Simulation summary

Compound; Space group; Case; Functional; Formation energy with Fermi level at valence band top (charge +2) [eV]; Formation energy with Fermi level at valence band top (charge 0) [eV]
N2SrTi; P4/nmm; europium-for-strontium substitution (EuSr), in the growth limit that most favours this defect; r²SCAN with HSE06 band edges; -0.86; 0.10